Simulation summary

## the gas-phase addition MoO2F2 + H2 → Mo(OH)2F2
PBE0-D3(BJ)//ωB97X-D3(BJ) results
remark: not checked against measurements
H(TS) − H(separated reactants) at 298 K on the singlet (S = 0) surface: 185.1 kJ mol⁻¹

## the gas-phase protolysis SiH2Cl2 + N2H4 → SiH2ClNHNH2 + HCl
ωB97M-V//ωB97X-D3(BJ) results
remark: this method missed its lab check on activation energies; the saddle lies below the separated products
H(TS) − H(separated reactants) at 298 K on the singlet (S = 0) surface: 25.4 kJ mol⁻¹

## gas-phase reaction GeMe3(NiPr2) → GeMe3(NHiPr) + propene
r2SCAN-D4//PBE0-D3(BJ) results
remark: not checked against measurements
HTS − H_reactants at 298 K, single step: 252.4 kJ mol⁻¹

## gas-phase reaction BCl3 + NH3 → BCl2(NH2) + HCl
PBE0-D3(BJ) results
remark: not checked against measurements; the barrier from the reactants' complex may be much higher
enthalpy of activation at 298 K (one step, relative to separated reactants): 5.8 kJ mol⁻¹
entropy of activation at 298 K and 1 bar (elementary step, from separated reactants): -140 J/(mol K)

## gas-phase reaction Zr(NEt2)4 + H2O → Zr(NEt2)3(OH) + HNEt2
ωB97M-V//PBE0-D3(BJ) results
remark: not checked against measurements; the reactants first form a complex; the barrier from the reactants' complex may be much higher
enthalpy of activation at 298 K (one step, relative to separated reactants): -23.0 kJ mol⁻¹
single-step activation free energy from separated reactants at 298 K and 1 bar: 32 kJ mol⁻¹
single-step activation free energy from separated reactants at 500 K and 1 bar: 68 kJ mol⁻¹
single-step activation free energy from separated reactants at 700 K and 1 bar: 102 kJ mol⁻¹

## the gas-phase reaction Si(CH3)2(N(CH3)2)2 + cyclo[NHSiH2NHSiH2] → Si(CH3)2(N(CH3)2)(NHSiH2NHSiH2N(CH3)2), second reactant: a molecular model of a silazane ring of two Si; surface modeled: silicon nitride
PW6B95-D3(BJ)//ωB97X-D3(BJ) results
remark: not checked against measurements; a structure keeps a stray imaginary mode
H(TS) − H(separated reactants) at 298 K on the singlet (S = 0) surface: 39.8 kJ mol⁻¹

## the gas-phase reaction Cu(NEtMe) → Cu(NHMe) + C2H4
ωB97M(2)//PBE0-D3(BJ) results
remark: not checked against measurements; the program warned about an electronic state
HTS − H_reactants at 298 K, single step: 230.4 kJ mol⁻¹

## gas-phase reaction AsH2(OEt) → AsH2(OH) + C2H4
PBE0-D3(BJ) results
remark: not checked against measurements
HTS − H_reactants at 298 K, single step: 255.1 kJ mol⁻¹
one-step activation entropy at 298 K and 1 bar: 16 J/(mol K)

## gas-phase reaction Co(MeCp)(cod) + NH3 → Co(NH2)(cod) + MeCpH, cod: 1,5-cyclooctadiene
ωB97M-V//PBE0-D3(BJ) results
remark: not checked against measurements; the products need a change of spin; the barrier from the reactants' complex may be much higher
enthalpy of activation at 298 K (one step, relative to separated reactants): 209.3 kJ mol⁻¹
single-step activation free energy from separated reactants at 298 K and 1 bar: 250 kJ mol⁻¹
single-step activation free energy from separated reactants at 500 K and 1 bar: 279 kJ mol⁻¹
single-step activation free energy from separated reactants at 700 K and 1 bar: 308 kJ mol⁻¹

## gas-phase reaction Sb(NiPr2)3 → Sb(NHiPr)(NiPr2)2 + propene
ωB97M-V//PBE0-D3(BJ) results
remark: not checked against measurements
HTS − H_reactants at 298 K, single step: 265.5 kJ mol⁻¹
ΔG‡ (298 K, 1 bar), one step: 268 kJ mol⁻¹
ΔG‡ (500 K, 1 bar), one step: 269 kJ mol⁻¹
ΔG‡ (700 K, 1 bar), one step: 270 kJ mol⁻¹

## the gas-phase reaction TiEt(NMe2)3 → TiH(NMe2)3 + C2H4
PBE0-D3(BJ) results
remark: not checked against measurements
HTS − H_reactants at 298 K, single step: 159.9 kJ mol⁻¹
one-step activation entropy at 298 K and 1 bar: -13 J/(mol K)

## the gas-phase reaction SiH(NMe2)3 + HF → SiHF(NMe2)2 + HNMe2
PBE0-D3(BJ) results
remark: not checked against measurements; the barrier from the reactants' complex may be much higher
enthalpy of activation at 298 K (one step, relative to separated reactants): 2.0 kJ mol⁻¹
entropy of activation at 298 K and 1 bar (elementary step, from separated reactants): -149 J/(mol K)

## gas-phase reaction Nb(CH3O)5 → Nb(CH3O)3(HCHO) + CH3OH
r2SCAN-D4//PBE0-D3(BJ) results
remark: the same calculation in ωB97M-V missed its lab check on main-group barriers; the saddle lies below the separated products
transition-state enthalpy relative to reactants at 298 K, one step: 163.7 kJ mol⁻¹

## the gas-phase reaction TaF5 + SiH4 → TaHF4 + SiH3F
ωB97M-V//PBE0-D3(BJ) in PySCF results
remark: not checked against measurements
enthalpy of activation at 298 K (one step, relative to separated reactants): 69.1 kJ mol⁻¹

## the gas-phase abstraction Ir(EtCp)(chd) + OH → Ir(cyclo[C(CH2CH2)CHCHCHCH])(chd) + H2O, chd: 1,3-cyclohexadiene
PW6B95-D3(BJ)//ωB97X-D3(BJ) results
remark: the same calculation in ωB97M-V missed its lab check on activation energies
enthalpy of the doublet transition state relative to the separated reactants at 298 K: -17.3 kJ mol⁻¹

## gas-phase reaction H2O + cyclo[OSiH2OSiH2] → HOSiH2OSiH2OH, second reactant: a molecular model of a siloxane ring of two Si; surface modeled: silica
CCSD(T)//ωB97X-D3(BJ) results
remark: not checked against measurements
H(TS) − H(separated reactants) at 298 K on the singlet (S = 0) surface: 48.2 kJ mol⁻¹

## gas-phase conversion of WO2Cl2 to WO2(HCOO)Cl via protonolysis by HCOOH with release of HCl
PBE0-D3(BJ)//ωB97X-D3(BJ) results
remark: the same calculation in ωB97M-V missed its lab check on activation energies; a lower saddle may exist
H(TS) − H(separated reactants) at 298 K on the singlet (S = 0) surface: 31.0 kJ mol⁻¹

## gas-phase reaction PtCp2 + H2O → PtCp(OH) + CpH
ωB97M-V//PBE0-D3(BJ) results
remark: not checked against measurements; the saddle lies below the separated products; the barrier from the reactants' complex may be much higher
enthalpy of activation at 298 K (one step, relative to separated reactants): 56.0 kJ mol⁻¹
single-step activation free energy from separated reactants at 298 K and 1 bar: 102 kJ mol⁻¹
single-step activation free energy from separated reactants at 500 K and 1 bar: 133 kJ mol⁻¹
single-step activation free energy from separated reactants at 700 K and 1 bar: 164 kJ mol⁻¹

## the gas-phase reaction TiCp(NMe2)3 + H2O → TiCp(NMe2)2(OH) + HNMe2
ωB97M-V//PBE0-D3(BJ) results
remark: not checked against measurements; the barrier from the reactants' complex may be much higher
enthalpy of activation at 298 K (one step, relative to separated reactants): 24.1 kJ mol⁻¹
single-step activation free energy from separated reactants at 298 K and 1 bar: 78 kJ mol⁻¹
single-step activation free energy from separated reactants at 500 K and 1 bar: 113 kJ mol⁻¹
single-step activation free energy from separated reactants at 700 K and 1 bar: 147 kJ mol⁻¹

## gas-phase reaction Al(iBu)3 + HF → Al(iBu)2F + isobutane
PBE0-D3(BJ) results
remark: not checked against measurements; the reactants first form a complex; the barrier from the reactants' complex may be much higher
enthalpy of activation at 298 K (one step, relative to separated reactants): -28.9 kJ mol⁻¹
entropy of activation at 298 K and 1 bar (elementary step, from separated reactants): -137 J/(mol K)

## gas-phase reaction SnCl3(NHiPr) → SnCl3(NH2) + propene
ωB97M-V//PBE0-D3(BJ) results
remark: not checked against measurements
HTS − H_reactants at 298 K, single step: 302.6 kJ mol⁻¹
ΔG‡ (298 K, 1 bar), one step: 300 kJ mol⁻¹
ΔG‡ (500 K, 1 bar), one step: 299 kJ mol⁻¹
ΔG‡ (700 K, 1 bar), one step: 299 kJ mol⁻¹

## the gas-phase reaction GaF3 + H2S → GaF2(SH) + HF
ωB97M(2)//PBE0-D3(BJ) results
remark: not checked against measurements; the saddle lies below the separated products; the reactants first form a complex; the barrier from the reactants' complex may be much higher
enthalpy of activation at 298 K (one step, relative to separated reactants): -26.8 kJ mol⁻¹

## gas-phase conversion of HfCl4 to Hf(SiH3)Cl3 via silylation by Si2H6 with release of SiH3Cl
CCSD(T)//ωB97X-D3(BJ) results
remark: not checked against measurements; its basis overbinds saddles with such heavy atoms, so the barrier is probably too low
H(TS) − H(separated reactants) at 298 K on the singlet (S = 0) surface: 158.3 kJ mol⁻¹

## the gas-phase reaction RhO2 → Rh + O2
r2SCAN-D4//PBE0-D3(BJ) results
remark: the same calculation in ωB97M-V missed its lab check on main-group barriers; the saddle lies below the separated products
transition-state enthalpy relative to reactants at 298 K, one step: 311.6 kJ mol⁻¹